DFT results

## Ru2Al3 in I4/mmm, interstitial He, under 1 bar of He, if no compound forms
r2SCAN results
remark: not checked against measurements
log₁₀ ceq (dissolved He atoms per host atom, T = 100 °C): -65.6
log₁₀ ceq (dissolved He atoms per host atom, T = 400 °C): -39.3
log₁₀ ceq (dissolved He atoms per host atom, T = 800 °C): -27.1